Computed values

HSE gives the (110) surface of Ir2ZnGa [P4/mmm] (10.6 Å thick layer) a WF of 4.87 eV.

r²SCAN gives HgMoNi2 [P4/mmm] a bulk elastic modulus of 178 GPa.

GGA-PBEsol gives a neutral Te vacancy (site 1 of 7) in Pb2Cd5Te7 [P1] (28-atom simulation cell, with respect to the elemental phases) a defect formation enthalpy ΔHf of 2.26 eV.

r2SCAN+SOC gives the (11-20) surface of W2TiSiC4 [P3m1] (6.4 Å thick layer) (remark: doubtful: the cells may differ in a second way, such as a distortion that only some of them made, so their differences needn't come from the stated change) a mean density of states in a window of roughly ±0.2 eV centred on EF of 0.270 states/eV per atom.

PET-OMAD-S (machine-learned potential) predicts that Ba6Au2Al [Fmmm] has a bulk elastic modulus of 17 GPa.

HISS predicts that magnesium orthovanadate [R-3m] has a shear modulus (VRH average) of 74.05 GPa, a Young's modulus (Voigt–Reuss–Hill average) of 186.6 GPa, a C11 of 216.2 GPa, a C12 of 70.06 GPa, a C13 of 85.90 GPa and a C33 of 257.7 GPa.

PET-OMat-S (machine-learned potential) predicts that a neutral Mo vacancy in Ta3W4Mo [R3] (32-atom simulation cell, with respect to the elemental phases) has a defect formation enthalpy ΔHf of 3.35 eV.

HSE gives I substituting for Se in Pd5HgSe [P4/mmm] (1 in 4) a mean density of states in a window of roughly ±0.4 eV centred on EF of 0.249 states/eV per atom.

PET-OMat-S (machine-learned potential) predicts that the (100) surface of AlBAs2 [P-4m2] (12.8 Å thick layer) has a γ_surf of 0.70 J/m².

WC gives Pt7Au2 [P-31m] a mean density of states in a window of roughly ±0.2 eV centred on EF of 1.371 states/eV per atom.

GGA-PBEsol predicts that the (110) surface of BaAu2Si [I4_1/amd] (5.6 Å thick layer) has a γ_surf of 0.74 J/m².

r2SCAN+rVV10 gives Bi incorporated on the vanadium sublattice in CV2 [P-3m1] (on 1 of 18 sublattice sites) an energy of substitution of 5.31 eV.